Zr2Ni3Sn2 (space group No. 160), neutral V_Zr defect (11-fold site), 28-atom supercell, elemental reference states | PET-OMAD-S (machine-learned potential) | energy of formation: 2.7 eV
W2V2S5Te3 (space group No. 156), neutral Cu_i defect, 36-atom supercell, elemental reference states | r2SCAN+rVV10 (remark: doubtful: it includes the strain energy of another functional's geometry) | energy of formation: -0.4 eV
ZrRu6P4 (space group P-6m2), neutral Ru vacancy (11-fold site), 33-atom cell, from the pure elements | r2SCAN | energy of formation: 1.5 eV
MgCd5Te6 (space group No. 3), neutral Mg_i defect, 24-atom supercell, elemental reference states | optB86b-vdW (remark: doubtful: it includes the strain energy of another functional's geometry) | energy of formation: 1.3 eV
Ti6In2N (space group P-3m1), neutral O interstitial, 27-atom cell, from the pure elements | SOGGA (remark: doubtful: it includes the strain energy of another functional's geometry) | energy of formation: -3.8 eV
V2WMoS8 (space group No. 187), neutral Mo_V defect, 36-atom supercell, elemental reference states | rVV10 | energy of formation: 0.3 eV
Ba2ZrTiO6 (space group No. 225), neutral Zr_Ti defect, 40-atom supercell, elemental reference states | SCAN+rVV10 (remark: doubtful: it includes the strain energy of another functional's geometry) | energy of formation: -0.6 eV
Ga3Al3P4As2 (space group No. 156), neutral V_Ga defect (site 1 of 3), 48-atom supercell, elemental reference states | HSE06 (remark: doubtful: it includes the strain energy of another functional's geometry) | energy of formation: 5.1 eV
Al3PO7 (space group No. 160), neutral V_O defect (3-fold site), 33-atom supercell, elemental reference states | LDA | energy of formation: 7.6 eV
Sc4PdAu2Ga (space group No. 166), neutral Pd_Sc defect (14-fold site), 32-atom supercell, elemental reference states | MS0 (remark: doubtful: it includes the strain energy of another functional's geometry) | energy of formation: 0.6 eV
Hf2SnGeO8 (space group No. 47), neutral V_Hf defect (site 2 of 3), 24-atom supercell, elemental reference states | LDA (remark: doubtful: it includes the strain energy of another functional's geometry) | energy of formation: 17.7 eV
Ag7Al (space group P-1), neutral H interstitial, 24-atom cell, Ag-rich | PBEsol | energy of formation: 0.6 eV